First-principles data

Task: estimate the r2SCAN+rVV10 result for Zn(BF4)2 (space group C2/m).
Answer: E$_{form}$ -2.9 eV per atom